DFT results

compound	symmetry	method	IP [eV]
As₂TeSe₂ (010) surface	P2₁/c	r2SCAN+rVV10	5.24